First-principles data

According to r2SCAN meta-GGA, orthorhombic TaTi5O10 (Amm2) has a density of states within about 0.4 eV of the Fermi level of 0.468 states/eV per atom.
At the r2SCAN meta-GGA level, ZrNbN2 (R-3m) shows a density of states within about 0.4 eV of the Fermi level of 0.351 states/eV per atom.
According to AM05, monoclinic Nb6C5 (C2/m) has a density of states within about 0.4 eV of the Fermi level of 0.340 states/eV per atom.
According to PBE+D3(BJ), monoclinic TaZr3S8 (P2/m) (in the Zr3TaSe8 lattice) (remark: doubtful: the average over energy may be far from the value at the Fermi level itself, and can even change the other way) has a density of states within about 0.4 eV of the Fermi level of 0.297 states/eV per atom.
At the GGA-PBEsol level, VMo3C2 (Pc) (+2% biaxial strain in the (001) plane, other dimensions held) shows a density of states within about 0.4 eV of the Fermi level of 0.606 states/eV per atom and a mean in-plane stress, positive in tension of 12.59 GPa.
According to DFT-LDA, cubic HgCr2S4 (mercury thiochromite) (Fd-3m) (uniaxial strain ∥ [001]: -2%) has a density of states within about 0.4 eV of the Fermi level of 0.112 states/eV per atom, a spin polarisation near the Fermi level of 30.92 % and a largest spin moment on one atom of 2.968 μB. In the lab, unstrained HgCr2S4 (Fd-3m) shows an ordered moment of 2.71 μB (for Cr, 4.2 K).
At the GGA-PBEsol level, orthorhombic NbTaO4 (Pmmm) (uniaxial strain ∥ [010]: +2.4%) shows a density of states within about 0.4 eV of the Fermi level of 0.399 states/eV per atom and a uniaxial stress, positive in tension of 11.05 GPa.
At the r2SCAN meta-GGA level, orthorhombic molybdenum hemicarbide ((001) in-plane biaxial strain of +3%) shows a density of states within about 0.4 eV of the Fermi level of 0.586 states/eV per atom.
At the GGA-PBE level, TiTaAlC (P-6m2) shows a density of states within about 0.4 eV of the Fermi level of 0.352 states/eV per atom and an energy relative to the P-3m1 order with 0% unlike pairs of 4.419 meV/atom.
At the GFN1-xTB (tight binding) level, trigonal Si3C (P3m1) ((0001) in-plane biaxial strain of +1.6%) shows a density of states within about 0.4 eV of the Fermi level of 0.167 states/eV per atom, an energy relative to the unstrained cell of 5.817 meV/atom and a mean in-plane stress, positive in tension of 3.483 GPa.
According to DFT-LDA, monoclinic TiZrN2 (C2/m) has a density of states within about 0.4 eV of the Fermi level of 0.395 states/eV per atom.
According to DFT-LDA, TaNbAl6 (C2/m) (+3.6% biaxial strain in the (001) plane) has a density of states within about 0.4 eV of the Fermi level of 0.209 states/eV per atom.
At the GGA-PBE level, monoclinic CuMg5O6 (C2/m) (remark: doubtful) shows a density of states within about 0.4 eV of the Fermi level of 0.220 states/eV per atom and a spin polarisation near the Fermi level of -86.22 %.
At the DFT-LDA level, monoclinic In4AuNi7 (P2/m) shows a density of states within about 0.4 eV of the Fermi level of 0.706 states/eV per atom.
According to r2SCAN meta-GGA, orthorhombic ReMoS2Te2 (Imm2) (under biaxial strain of +2.4% in the (001) plane, other dimensions fixed) has a density of states within about 0.4 eV of the Fermi level of 0.433 states/eV per atom, an energy relative to the unstrained cell of 10.65 meV/atom and a mean in-plane stress, positive in tension of 3.113 GPa.
At the GGA-PBEsol level, cubic NbTaC2 (Fd-3m) shows a density of states within about 0.4 eV of the Fermi level of 0.330 states/eV per atom and an energy relative to the R-3m order of -0.043 meV/atom.
According to r2SCAN meta-GGA, orthorhombic Sn3Ag7Au2 (Amm2) (sheared by +3.6% between the [010] and [100] axes) (remark: doubtful) has a density of states within about 0.4 eV of the Fermi level of 0.273 states/eV per atom.
According to WC, tetragonal Al5HgCu3Mn3 (P4mm) has a density of states within about 0.4 eV of the Fermi level of 0.494 states/eV per atom, a spin polarisation near the Fermi level of -26.91 % and a largest spin moment on one atom of 2.655 μB.
At the SCAN level, NbMo3N4 (P-6m2) (P-6m2 order with 6% unlike pairs) shows a density of states within about 0.4 eV of the Fermi level of 0.427 states/eV per atom.
According to DFT-LDA, monoclinic Ti2ZrHfTe8 (P2/m) (remark: doubtful) has a density of states within about 0.4 eV of the Fermi level of 0.404 states/eV per atom.
According to GGA-PBE, trigonal NbInC2 (P3m1) (ordering with P3m1 symmetry, 12% of pairs unlike) has a density of states within about 0.4 eV of the Fermi level of 0.435 states/eV per atom.
At the GGA-PBEsol level, Cr5P4I4 (P3m1) (+1% biaxial strain in the (0001) plane) shows a density of states within about 0.4 eV of the Fermi level of 0.336 states/eV per atom, a spin polarisation near the Fermi level of 36.96 %, a largest spin moment on one atom of 2.505 μB, an energy relative to the unstrained cell of 1.724 meV/atom and a mean in-plane stress, positive in tension of 1.261 GPa.
At the r2SCAN meta-GGA level, hexagonal Pt3La7 (P63mc) shows a density of states within about 0.4 eV of the Fermi level of 1.056 states/eV per atom.
At the GGA-PBEsol level, rhombohedral NiCo2RuSi8 (R3m) (uniaxial strain ∥ [0001]: -2%) shows a density of states within about 0.4 eV of the Fermi level of 0.333 states/eV per atom.